## TaAsO₅ in Pnma, neutral As_Ta defect, 28-atom supercell, referenced to the pure elements
revTPSS results
remark: doubtful: it includes the strain energy of another functional's geometry
E_form: 7.77 eV

## (010)-oriented Se₂SiO₆ surface in P2₁/c, 6.5 Å thin film
DFT (LDA) results
ionization potential (IP): 7.30 eV

## (101)-oriented NiO surface in P4₂/mmc, 9.7 Å thin film
PET-OMAD-S (machine-learned potential) results
E_surf: 1.18 J m-2

## Ge5SiN8 in Pm, neutral Ge vacancy (site 1 of 5), 28-atom cell
DFT-PBEsol results
net spin magnetic moment per cell: 4 Bohr magnetons
largest local magnetic moment (spin contribution): 0.635 Bohr magnetons

## KO₃Cl phase II
DFT-r2SCAN results
unit-cell parameter a: 5.743 Å
length of lattice vector c: 8.507 Å
ρ: 2.513 g/cm3
mean nearest-neighbor separation: 1.769 Å
shortest interatomic distance: 1.496 Å
measured: KO3Cl (P21/m): density 2320 kg/m³ (298 K)

## ZnSiN₂ in R3m, O_N defect (next to 3 Si and 1 Zn), 1 in every 14 substituted
DFT (LDA) results
remark: doubtful
net spin magnetic moment per cell: 0.000 Bohr magnetons
largest local magnetic moment (spin contribution): 0.000 Bohr magnetons

## LiP₅ in Pna2₁, Ge_P defect (site 5 of 5), 1 in every 20 substituted
DFT-HSE06 results
remark: doubtful
calculated largest gap near EF: 0.919 eV

## (11-20)-oriented GaAl₂PAs₂ surface in P3m1, 7.9 Å thin film
PET-MAD-S 1.6 (machine-learned potential) results
E_surf: 0.84 J m-2

## (001)-oriented rock-salt ScN surface, 18.0 Å thin film
DFT-PBE results
E_vac − EF: 3.57 eV

## SiGe in Cm, Bi_Ge defect (next to 1 Ge and 3 Si), biaxially strained by -1% in the (10-10) plane ({211} in cubic notation), substituted fraction 1/27
DFT-r2SCAN results
remark: doubtful: it includes the strain energy of another functional's geometry
ΔE_sub: 1.80 eV

## (100)-oriented TaNbC₂ surface in C2/m, 11.1 Å thin film
PET-OMAD-S (machine-learned potential) results
E_surf: 3.33 J m-2

## W₃MoS₅TeSe₂ in Pm
rev-vdW-DF2 results
alloy formation enthalpy from the Pm parent compounds W₃MoS₅Se₃ and W₃MoS₅Te₃: 1.576 meV/atom

## Mg$_3$Zn$_2$O$_5$ in Immm, B dopant on a Zn site, 1 out of 10
DFT-PBE results
ΔE_sub: 1.42 eV

## InAlCTe in R3m, neutral Va_Te defect, 28-atom supercell, referenced to the pure elements
PET-OMat-S (machine-learned potential) results
E_form: -1.08 eV

## ZrSeTe in P3m1, sheet, 2 layers
DFT-PBE results
remark: doubtful
E_vac − EF: 4.94 eV

## Mg₅CdPb₆O₁₂ in I4mm
r2SCAN+rVV10 results
volume per atom: 17.6 Å^3/atom